We ran HSE06 ΔSCF on r2SCAN+rVV10 geometries on a C atom (bonded to 3 H and Si; C-Si 1.85 Å) of intact adsorbed SiMe3(NHSiMe3) on amorphous SiO<sub>2</sub> after drying, with 1.4 free OH/nm² and exposed, strained Si centers (at a coverage of 0.69/nm²) (remark: not checked against measurements; one small patch, and a learned potential made the glass; the surface is metastable, as it has a lower form) and found that its core-level C 1s binding-energy shift (relative to C bonded to 3 H and Si in gaseous SiMe3(NHSiMe3)) is 0.30 eV.
We ran GGA-PBEsol on tetragonal (P42/nmc) ZrO2 with Sn on 6.25% of the cation sites (clamped to the polar phase's (111) plane at -2% biaxial strain, in its own lowest orientation, one quasi-random Zr30Sn2O64 cell) (remark: not checked against measurements; the tetragonal cell has distorted in this method) and found that its shortest axis of the pseudocubic unit cell is 5.141 Å, its middle pseudocubic lattice parameter is 5.147 Å and its largest pseudocubic lattice parameter is 5.247 Å.
When one Cl atom replacing one O atom in amorphous In-Ga-Zn oxide (In:Ga:Zn atomic ratio 1:4:1) (O site originally coordinated by Ga (1.82 Å), Zn (1.96 Å) and In (2.08 Å)) is calculated with DD-PBE0 (remark: a learned potential made the glass; not checked against measurements; one site in one model), the Fermi level, counted upwards from the conduction band minimum, at which the ion takes two electrons and parts into a neutral O vacancy and a distant ion (charge +1) is -0.27 eV.
When C replacing O (C<sub>O</sub>) in rutile stannic oxide (orientation-averaged, 1E20 defects/cm3, defect charge -1 e, 1 unpaired e⁻, free-carrier scattering not included) is calculated with PBEsol (partly with r2SCAN force constants) + T-matrix and Boltzmann transport (remark: the same calculation in r2SCAN missed its lab check on dopants that give free carriers; the defect's scattering is probably a little low; leaves out scattering by the defect's spin or reorientation), the κ<sub>L</sub> reduction at room temperature is 10 % and the additional thermal resistivity at room temperature is 2.9 m K/kW.
We ran r2SCAN+rVV10 on the reaction Al-O + HCl → Al-Cl + H-O of one molecule with one Al-O bond in a-Zr<sub>2</sub>Al<sub>2</sub>O<sub>7</sub> (for cleavage of one typical Al–O bond of length 1.81 Å, Al center bound to 5 O, departing O bound to 1 Al and 2 Zr, angles at O of 101° and 125° to the bond) (remark: this method missed its lab check on reaction energies; a learned potential made the glass; other bonds change too; the search is unsure in glasses with a metal; the molecule falls apart with no barrier; the attacked bond doesn't fully break) and found that its reaction free energy ΔG (T = 25 °C, p = 1 bar for each gas) is 2.25 eV, its reaction free energy ΔG (T = 400 °C, p = 1 bar for each gas) is 2.87 eV and its reaction free energy ΔG (T = 900 °C, p = 1 bar for each gas) is 3.68 eV.
When an O atom (neighbours Zn at 1.94 Å (which has 4 O), Ga at 1.98 Å (5 O), Zn at 2.08 Å (4 O), Ga at 2.15 Å (5 O); 2.52 Å from the defect) at an O vacancy (charge +2; the missing O was bonded to 1 In and 2 Zn; nearest metals Zn at 2.0 Å, In at 2.0 Å, Zn at 2.1 Å, Ga at 3.5 Å and In at 3.7 Å) in amorphous In-Ga-Zn oxide (In:Ga:Zn = 1:2:1) (1 eV broadening, energy scale calibrated to ZnO's measured peak) is calculated with LAK with a full core hole on r2SCAN geometries (remark: such values missed their lab check; a learned potential made the glass; includes a lasting rearrangement of the glass), the oxygen K-edge XAS onset (0.25 Mb cross-section threshold) is 532.02 eV, the spectral centroid E<sub>c</sub> of the oxygen K-edge absorption in the range 528 to 548 eV is 538.30 eV, the O K-edge XAS peak position (1st of 2 peaks) is 534.1 eV and the position of the 2nd of 2 oxygen K-edge absorption peaks is 538.0 eV.
When an O atom (bonded to 2 In and 2 Ga; 3.04 Å from the defect) at interstitial H (charge +1; as a hydroxyl; nearest metals In at 2.4 Å, In at 2.4 Å, In at 2.7 Å, Ga at 2.7 Å and Ga at 2.9 Å) in amorphous InGaO_x (In/Ga = 2/1) is calculated with r²SCAN (remark: not checked against measurements; a learned potential made the glass; without the cell's charged background, about 0.2 eV higher per unit of positive charge; with the core hole its sign may differ), the initial-state oxygen 1s core-electron binding energy minus its mean value in the film without defects is 0.25 eV and the initial-state O 1s core-level binding energy shift relative to the same atom in the defect-free structure is -0.01 eV.
We ran HSE06 ΔSCF on r2SCAN+rVV10 geometries on a Si atom (bonded to N and 3 C; one of 2 alike) of intact adsorbed SiMe3(NHSiMe3) on (001) facet of monoclinic-phase HfO<sub>2</sub>, fluorinated to 7.6 bridging F per nm² (at a coverage of 0.95/nm²) (remark: its lab check passed, but had no case like this; one of several forms of this termination; the surface is metastable, as it has a lower form) and found that its Si 2p3/2 core-level binding energy (CLBE, from the surface's pre-adsorption vacuum level, aligned to one measured peak) is 106.02 eV.
We ran PBEsol on HSE06 geometries on the Mn–B complex (Mn<sub>Ga</sub>–B<sub>Ga</sub>) in wurtzite gallium(III) nitride (No. 186) (charge -1, spin 5/2, about C1 symmetry, nucleus: Ga with 4 N at 1.91 to 1.96 Å, 3.25 Å from the atom with the most spin) (remark: the isotropic part lacks core polarization) and found that its A<sub>iso</sub>(⁶⁹Ga) is 14.0 MHz and its axial hyperfine coupling constant b of ⁶⁹Ga (with A∥ = a + 2b) is 0.63 MHz.
When the third transition state in the aqueous cleavage of the Si-C bond of Si(OH)2F-CH2SiH3 (a cluster model of SiC or SiCO) by two HF (3 further explicit waters, etchant at 1 mol/L, its parts already together, associative path; at this point: Si-C breaks and H transfer) is calculated with ωB97M-V/SMD//B3LYP-D4, the Wiberg index of the scissile Si–C bond to the leaving group is 0.37, the IAO atomic charge at the Si centre is 1.94 e and the IAO charge q(C) of the leaving atom is -1.12 e.
When a Si dangling bond (backed by two O and one Si) with Sb in place of the Si near the interface of SiO2 on Si0.75Ge0.25(110) strained to Si (1.4 Å deep in a-SiO<sub>2</sub>, measured from interface 1) is calculated with r²SCAN (remark: one site in one model; not checked against measurements), the passivation reaction energy (negative if exothermic) exchanging atoms with rhombohedral Sb and Si (Fermi level at mid-gap of Si0.75Ge0.25) is 1.14 eV.
When an O atom (bonded to 1 Ga and 2 Zn; 2.67 Å from the defect) at an O vacancy with one H 2.7 Å away (charge -1; as H on metal; the missing O was bonded to 2 In and 1 Zn; the metals nearest to the vacant site are Zn at 1.7 Å, In at 1.7 Å, In at 2.3 Å, Zn at 3.2 Å and In at 3.3 Å) in reduced-density amorphous InGaZnO<sub>4</sub> (ρ = 5.53 g cm⁻³) is calculated with LAK on r2SCAN geometries (remark: such values missed their lab check; a learned potential made the glass; metals trap two of the electrons, and in HSE06 such forms are almost never as stable as charge +1), the ¹⁷O C_Q is 4.77 MHz.